{"formula": "clean Mo(110) vs. a-Si3N4, σ(NH2) = 4.3 nm⁻², σ(NH) = 4.3 nm⁻²", "case": "initial uptake of bis(ethylbenzene)molybdenum after the inhibitor acetic acid (100 Pa; a full layer wherever it stays), precursor at 10 Pa", "xc": "transition-state theory on optB88-vdW//r²SCAN+rVV10 (no better than guessing on published processes)", "remark": "r2SCAN+rVV10 missed its lab check on sticking probabilities; first steps on ideal surfaces, not a film's selectivity; one patch of a glass that a learned potential made; the limits are for a further step that takes 1 s or no time; the slab has a lower form; this approach missed its lab check on selectivity; uptake on Si3N4 is rough", "lower bound on log10(r_uptake on Mo(110) / r_uptake on Si3N4) at 150 °C": 2.5, "upper estimate of log10 of the uptake rate on Mo(110) relative to Si3N4 at 150 °C": 21.9}